Q: What does HSE06-D3//r²SCAN+rVV10 give for tBuCOOH adsorbed on amorphous SiO2 with 4.1 OH per nm² (intact molecule, surface coverage 0.69 nm^-2) (remark: the same calculation in r2SCAN+rVV10 missed its lab check; one small patch, and a learned potential made the glass; the surface is metastable, as it has a lower form)?
A: The binding energy to the surface (negative if bound) is -1.36 eV.